DFT results

With DFT-r2SCAN, we obtain for GaW4S8 in F-43m an absorptive part of the interband relative permittivity at 0.5 eV of 3.2, an absorptive part of the interband relative permittivity at 0.75 eV of 0.28, an absorptive part of the interband relative permittivity at 1 eV of 0.04, an absorptive part of the interband relative permittivity at 1.25 eV of 3.2, an absorptive part of the interband relative permittivity at 1.5 eV of 0.67 and an absorptive part of the interband relative permittivity at 2 eV of 1.7.

With DFT-r2SCAN, we obtain for InRh3Hf2 in P4/mmm, tetragonal an absorptive part of the interband relative permittivity at 0.5 eV of 32, an absorptive part of the interband relative permittivity at 0.75 eV of 21, an absorptive part of the interband relative permittivity at 1 eV of 17, an absorptive part of the interband relative permittivity at 1.25 eV of 19, an absorptive part of the interband relative permittivity at 1.5 eV of 18 and an absorptive part of the interband relative permittivity at 2 eV of 14.

Calculations on In2PtPd8 in C2/m, monoclinic with DFT-r2SCAN yield an absorptive part of the interband relative permittivity at 0.5 eV of 104, an absorptive part of the interband relative permittivity at 0.75 eV of 62, an absorptive part of the interband relative permittivity at 1 eV of 42, an absorptive part of the interband relative permittivity at 1.25 eV of 31, an absorptive part of the interband relative permittivity at 1.5 eV of 25 and an absorptive part of the interband relative permittivity at 2 eV of 18.

Calculations on Au5Mg2 in C2/c, monoclinic with DFT-r2SCAN yield an absorptive part of the interband relative permittivity at 3 eV of 5.7 and an absorptive part of the interband relative permittivity at 5 eV of 4.3.

With DFT-r2SCAN, we obtain for Mo2BC in Cmcm, orthorhombic an absorptive part of the interband relative permittivity at 0.5 eV of 49, an absorptive part of the interband relative permittivity at 0.75 eV of 37, an absorptive part of the interband relative permittivity at 1 eV of 35, an absorptive part of the interband relative permittivity at 1.25 eV of 37, an absorptive part of the interband relative permittivity at 1.5 eV of 33 and an absorptive part of the interband relative permittivity at 2 eV of 38.

With DFT-r2SCAN, we obtain for AlFe5Mn2 in I4/mmm, tetragonal an absorptive part of the interband relative permittivity at 0.5 eV of 58, an absorptive part of the interband relative permittivity at 0.75 eV of 54, an absorptive part of the interband relative permittivity at 1 eV of 45, an absorptive part of the interband relative permittivity at 1.25 eV of 41, an absorptive part of the interband relative permittivity at 1.5 eV of 36 and an absorptive part of the interband relative permittivity at 2 eV of 31.

With DFT-r2SCAN, we obtain for Y6Ag5Ga in Cmmm an absorptive part of the interband relative permittivity at 3 eV of 7.6 and an absorptive part of the interband relative permittivity at 5 eV of 4.7.

Calculations on AlPd4MgLi2 in R-3m, rhombohedral with DFT-r2SCAN yield an absorptive part of the interband relative permittivity at 3 eV of 7.2 and an absorptive part of the interband relative permittivity at 5 eV of 4.3.

Calculations on Ni2Ca5Sb in I4/mcm, tetragonal with DFT-r2SCAN yield an absorptive part of the interband relative permittivity at 3 eV of 10 and an absorptive part of the interband relative permittivity at 5 eV of 3.6.

With DFT-r2SCAN, we obtain for Al6Au3Y2 in P-62m, hexagonal an absorptive part of the interband relative permittivity at 0.5 eV of 73, an absorptive part of the interband relative permittivity at 0.75 eV of 46, an absorptive part of the interband relative permittivity at 1 eV of 38, an absorptive part of the interband relative permittivity at 1.25 eV of 23, an absorptive part of the interband relative permittivity at 1.5 eV of 20 and an absorptive part of the interband relative permittivity at 2 eV of 15.

With DFT-r2SCAN, we obtain for Ga2Mg3Y in Immm, orthorhombic an absorptive part of the interband relative permittivity at 3 eV of 14 and an absorptive part of the interband relative permittivity at 5 eV of 4.7.

Calculations on CsC6 in P63/mmc, hexagonal with DFT-r2SCAN yield an absorptive part of the interband relative permittivity at 3 eV of 1.1 and an absorptive part of the interband relative permittivity at 5 eV of 1.4.